Simulation summary

Formula, Space group, Theory, Result
V₄GeC₂S, "P6̄m2, No. 187", DFT (r2SCAN), interband ε_2 at 3 eV 11; interband ε_2 at 5 eV 15
ordered CaSn₀.₅Ge₀.₅, "P2₁/m, No. 11", DFT (r2SCAN), DOS at E_F with SOC 0.38 per eV per atom